DFT results

compound, space group, case, method, result
luzonite-type In0.25Ga0.75P, -, -, PBEsol+D3, bulk modulus 84 GPa
Pd6GeSi2, P31m, "V_Si^{×} defect, 27-atom cell", r2SCAN, density of states within about 0.4 eV of the Fermi level 0.327 states/eV per atom